DFT results

compound & space group & system & functional & result \\
\hline
rhombohedral NaInTe2 & R-3m & - & r2SCAN+rVV10 & shear modulus 21 GPa; Young's modulus 53 GPa \\
BCN & Cc & - & r²SCAN & magnetic moment 0.00 μB/atom \\
BeSiP2 & Pna21 & interstitial H & r²SCAN & binding energy of one added H atom -1.90 eV; volume that one added H atom takes up 7.4 Å³; change of the cell's net moment with one H atom added 0.00 μB \\
triclinic Ba4Fe3Cr(SO4)8 & P1 & - & r2SCAN+U & formation energy -2.06 eV/atom \\